Simulation summary

Formula  Space group  System  observed  Theory  Remark  Result
rubidium silver selenide (RbAgSe)  P6_3/mmc  -  -  PET-MAD-S 1.6 (machine-learned potential)  -  modulus of rigidity (Hill average) 17.65 GPa; E_Hill 44.57 GPa; C11 73.52 GPa; C12 29.85 GPa; C13 15.04 GPa; C33 37.28 GPa
TiRuRh2  P4/mmm  -  -  MACE-MPA-0 (machine-learned potential)  -  heat of formation -0.49 eV per atom
Cu2MnSiS3Te  Cm  -  -  DFT-LDA  not the ground state  heat of formation -0.45 eV per atom
wolframite-type gallium tantalate  -  uniaxial [100] strain of +1%  -  MACE-MPA-0 (machine-learned potential)  -  volume per atom 11.0 A^3/atom
YAg2Si2  I4/mmm  -  -  vdW-DF3-opt1  -  DOS within ~0.2 eV of EF 0.210 states/eV per atom
MoZr2Se3Te3  Cm  -  -  DFT (r2SCAN)  not the ground state  net spin moment 0.25 μ_B/atom
cobalt silicide (Co3Si)  Fm-3m  -  -  PBEsol+SOC  -  net spin moment 0.93 μ_B/atom
Y3PSe2  P-3m1  cell parameters taken from Y3PS2  -  DFT (r2SCAN)  -  average nearest-neighbour interatomic distance 2.761 Å; Se-site bond length averaged over the 6 nearest neighbours 2.827 Å
Ag2Ga2SSe3  C2  -  -  DFT (r2SCAN)  -  volume per atom 23.9 A^3/atom
magnesium mercury zinc telluride (MgHg3ZnTe5)  R3m  -  -  DFT (r2SCAN)  -  volume per atom 33.8 A^3/atom
sodium lithium tantalum sulfide (Na2LiTaS4)  P-42m  uniaxial [100] strain of -1%  -  hybrid DFT (HSE06)  -  unit-cell edge length c 6.115 Å; crystal density 2.081 g/cm3; average nearest-neighbour interatomic distance 2.444 Å; minimum first-shell coordination distance d_min of Li 2.502 Å; d_max from Li to its first coordination shell 2.502 Å; ⟨ε⊥⟩ 0.072 %
TaMoW2  P2/m  -  -  DFT (r2SCAN)  -  volume per atom 16.2 A^3/atom
Ir2P2TeS  P2_1  -  -  PET-OMat-S (machine-learned potential)  -  modulus of rigidity (Hill average) 103.8 GPa; E_Hill 257.1 GPa; maximum zone-centre vibrational frequency of the computational cell 419.9 cm-1; mixing energy relative to IrPTe and IrPS in the P213 structure 85.29 meV per atom; Poisson's ratio (Hill) 0.239; longitudinal acoustic velocity (polycrystalline average) 5.570 km s⁻¹
V2H (divanadium hydride)  C222  cell parameters taken from Ta2H  unstrained VH0.5 (alloy): band gap 0 eV (a metal, no gap)  hybrid DFT (HSE06)  -  theoretical E_gap 0.00 eV
TiPdAu  I4mm  -1% biaxial strain in the (110) plane  -  PET-OMAD-S (machine-learned potential)  without LO-TO splitting  highest phonon wavenumber at q = 0 (without LO–TO splitting) 225 cm-1
intermetallic Cs3KAu2Bi2  Pm  -  -  DFT-LDA  doubtful: it relaxed to a cell whose proportions differ from the given one's by over 8%  heat of formation -0.48 eV per atom
palladium silicide (Pd3Si2)  R-3m  (0001) in-plane biaxial strain of +2.4%, no out-of-plane cell relaxation  -  MACE-MPA-0 (machine-learned potential)  -  strain-induced change in total energy 11.57 meV per atom; average in-plane stress (tensile positive) 4.862 GPa
Ti2GaN  P63/mmc  -  -  r²SCAN-L  -  theoretical E_gap 0.00 eV
RbAlSbH  P3m1  -  -  hybrid DFT (HSE06)  -  theoretical E_gap 2.37 eV
intermetallic Hf2Ta3Rh  R-3m  -  -  DFT (PBEsol)  -  volume per atom 18.6 A^3/atom
Cs4RbCuO2S  P4/mmm  -  -  DFT (r2SCAN)  -  frequency of the lowest Γ-point optical mode (negative values denote imaginary frequencies) 10.13 cm-1
zirconium titanium tin sulfide (ZrTiSnS6)  P3m1  -  -  PBEsol+DMFT  -  theoretical E_gap 0.67 eV
Zn2OS  Pmmn  -  -  SevenNet-0 (machine-learned potential)  -  heat of formation -0.91 eV per atom
In4AlPBi4  I-4m2  -  -  DFT (r2SCAN)  -  crystal density 6.532 g/cm3; average nearest-neighbour interatomic distance 2.782 Å; cell parameter a 4.595 Å; unit-cell edge length c 32.58 Å; Bi-site bond length averaged over the 4 nearest neighbours 2.860 Å